Calculated properties

[DFT (PBEsol)] Ag2CdGeSeSTe2 in Cm: formation energy = -0.18 eV/atom
[DFT (r2SCAN)] stannite CuZn2InS4 in I-42m: formation energy = -0.82 eV/atom
[LAK] alpha-zirconium monosilicide in #62 (remark: doubtful: it includes the strain energy of another functional's geometry): formation energy = -0.91 eV/atom [lab value: formation enthalpy -37 kcal/mol (FeB type, 298 K)]
[r2SCAN+D3(BJ)-ATM] RbCdLaF6 in P312 (remark: doubtful: it includes the strain energy of another functional's geometry): formation energy = -3.37 eV/atom
[DFT (r2SCAN)] CsRbLi2S2 in #99: formation energy = -1.40 eV/atom
[hybrid DFT (HSE06)] HfAu3S4 in #215: formation energy = -0.44 eV/atom
[MACE-MPA-0 (machine-learned potential)] ordered Pt2Si0.5Ge0.5 in #74: formation energy = -0.43 eV/atom
[hybrid DFT (HSE06)] ScTaN2 in #160 (remark: doubtful: it includes the strain energy of another functional's geometry): formation energy = -1.69 eV/atom
[MS-PBEl] Ca2Cu2AsSb in #187: formation energy = -0.73 eV/atom
[DFT (LDA)] MgTaN2 in I41/amd: formation energy = -1.49 eV/atom
[MACE-MPA-0 (machine-learned potential)] YRh2NiB in #123: formation energy = -0.70 eV/atom
[WC] Cs2Na3LiAs2 in #6: formation energy = -0.49 eV/atom
[DFT (LDA)] CsHF2 in R-3m (remark: doubtful: it includes the strain energy of another functional's geometry): formation energy = -2.49 eV/atom [lab value: CsHF2 (I4/mcm): formation enthalpy -923.8 kJ/mol (single crystal, 298 K)]
[r2SCAN+rVV10] IrNiGeSi in Pmc21: formation energy = -0.42 eV/atom
[PBEsol+D3] Cd3Zn3Se5Te in P3m1: formation energy = -0.47 eV/atom
[DFT (r2SCAN)] La2GaZn2Ge in #187: formation energy = -0.68 eV/atom
[DFT (LDA)] TiTaNb2 in #216: formation energy = 0.03 eV/atom
[MACE-MPA-0 (machine-learned potential)] MgTiZn2 in #225: formation energy = -0.11 eV/atom
[r2SCAN+D3(BJ)] SnReS3Se in #156: formation energy = -0.26 eV/atom
[DFT (LDA)] LaTaNbCu2 in I-4m2 (remark: doubtful: it includes the strain energy of another functional's geometry): formation energy = 0.23 eV/atom
[hybrid DFT (HSE06)] PtPdPb4 in #123: formation energy = -0.28 eV/atom
[BEEF-vdW] HfTiC in Pmn21: formation energy = -0.62 eV/atom
[PET-OMat-S+D3(BJ) (machine-learned potential)] CrN2 in P-6m2: formation energy = -0.46 eV/atom
[DFT (r2SCAN)] Sn4SSe2Te in #10: formation energy = -0.35 eV/atom